Simulation summary

According to PET-OMat-S (machine-learned potential), the (110) face of MnCo₃ (Pmmm, No. 47) (t_film = 8.1 Å) has an E_surf of 2.2 J/m2.
At the r²SCAN+D3(BJ) level, the (001) face of CaBi₂ (Cmcm, No. 63) (t_film = 11.3 Å) (remark: doubtful: it includes the strain energy of another functional's geometry) shows an E_surf of 0.7 J/m2.
At the DFT (LDA) level, the (110) face of Fe₂CoAu (Pmmm, No. 47) (t_film = 6.5 Å) (remark: doubtful: it includes the strain energy of another functional's geometry) shows an E_surf of 2.1 J/m2.
At the DFT (PBE) level, the (111) face of L12 AlCu₃ (Pm3̄m, No. 221) (t_film = 6.4 Å) shows an E_surf of 1.3 J/m2.
At the PET-OMat-S (machine-learned potential) level, the (112̄0) face of Be₂Co₄GaGe (R3̄m, No. 166) (t_film = 7.7 Å) shows an E_surf of 2.0 J/m2.
According to DFT (PBE), the (010) face of TiNbO₄ (Cmmm, No. 65) (t_film = 6.8 Å) has an E_surf of 0.5 J/m2.
At the vdW-DF-cx level, the (010) surface of CoNiCuAl3 (Amm2) (4.1 Å film) (remark: doubtful: it includes the strain energy of another functional's geometry) shows an E_surf of 2.0 J/m2.
At the PET-MAD-S 1.6 (machine-learned potential) level, the (001) face of Hf₂TiN₃ (Immm, No. 71) (t_film = 14.2 Å) shows an E_surf of 3.0 J/m2.
According to PET-MAD-S 1.6 (machine-learned potential), the (110) face of NaH (Fm3̄m, No. 225) (t_film = 6.8 Å) has an E_surf of 0.6 J/m2.
According to DFT (LDA), the (001) face of cubic ScN (t_film = 11.3 Å) has an E_surf of 1.5 J/m2.
At the DFT (PBE) level, the (10-10) surface of wurtzite AlAs (P63mc) (13.9 Å film) shows an E_surf of 0.6 J/m2.
At the DFT (PBEsol) level, the (100) surface of NiZnAl4 (I422) (9.1 Å film) shows an E_surf of 1.3 J/m2.